{"compound": "K3ScH2F4", "space_group": "C2/m", "method": "LDA", "remark": "doubtful", "me* [m_e]": 7.62}
{"compound": "trigonal ScInAl6N8", "space_group": "#156", "method": "N12-SX", "calculated width of the largest electronic gap close to EF [eV]": 2.711, "calculated ε(lowest unoccupied) − ε(highest occupied) [eV]": 2.711}